{"compound": "CdSnAsP", "space_group": "C2", "system": "C2 atomic arrangement with 67% mixed pairs", "method": "SG4", "remark": "doubtful: it includes the strain energy of another functional's geometry", "energy relative to the ordered I212121 structure [meV/atom]": 0.002}
{"compound": "CdGePSb", "space_group": "Cc", "system": "P1 atomic arrangement with 67% mixed pairs", "method": "PBE0", "remark": "doubtful: it includes the strain energy of another functional's geometry", "energy relative to the ordered I212121 structure [meV/atom]": -28.85}
{"compound": "KAlSeTe", "space_group": "P21", "method": "DFT-HSE06", "energy relative to the ordered I212121 structure [meV/atom]": -13.28}
{"compound": "CuAlSTe", "space_group": "Ama2", "method": "MS0", "remark": "doubtful: it includes the strain energy of another functional's geometry", "energy relative to the ordered I212121 structure [meV/atom]": 42.94}
{"compound": "CuAlSSe", "space_group": "P1", "system": "P1 atomic arrangement with 58% mixed pairs", "method": "SevenNet-l3i5+D3(BJ) (machine-learned potential)", "energy relative to the ordered I212121 structure [meV/atom]": -1.023}
{"compound": "AgAlSTe", "space_group": "Cc", "system": "P1 atomic arrangement with 67% mixed pairs", "method": "DFT-PBEsol", "energy relative to the ordered I212121 structure [meV/atom]": -12.09}
{"compound": "MgSiAsP", "space_group": "Cc", "system": "P1 atomic arrangement with 67% mixed pairs", "method": "SCAN", "energy relative to the ordered I212121 structure [meV/atom]": -2.715}
{"compound": "AgGaSO", "space_group": "Pc", "system": "P1 order with 50% unlike pairs", "method": "r2SCAN+D4", "remark": "doubtful: it includes the strain energy of another functional's geometry", "energy relative to the ordered I212121 structure [meV/atom]": 17.36}
{"compound": "TiSSe", "space_group": "Cc", "method": "DFT-r2SCAN", "energy relative to the ordered I212121 structure [meV/atom]": -0.050}
{"compound": "AgInTeSe", "space_group": "P1", "system": "P1 order with 58% unlike pairs", "method": "vdW-DF", "remark": "doubtful: it includes the strain energy of another functional's geometry", "energy relative to the ordered I212121 structure [meV/atom]": 0.101}
{"compound": "AgPAsN", "space_group": "C2", "system": "C2 atomic arrangement with 50% mixed pairs", "method": "LAK", "remark": "doubtful: it includes the strain energy of another functional's geometry", "energy relative to the ordered I212121 structure [meV/atom]": 126.0}
{"compound": "MgSnCSe", "space_group": "Amm2", "method": "DFT-PBEsol", "energy relative to the ordered I212121 structure [meV/atom]": 32.08}
{"compound": "MgGeSbAs", "space_group": "Ama2", "system": "C2 order with 58% unlike pairs", "method": "DFT-HSE06", "remark": "doubtful: it includes the strain energy of another functional's geometry", "energy relative to the ordered I212121 structure [meV/atom]": 63.97}